r2SCAN run on La3Zn2In (P4/mmm) finished: volume-normalized absorption cross section of a small nanosphere in water (400–700 nm) = 18 μm²/μm³, volume-normalized absorption cross section of a small nanosphere in water (700–1350 nm) = 4.7 μm²/μm³
r2SCAN run on CrPd6Sb (P4/mmm) finished: bulk modulus = 165 GPa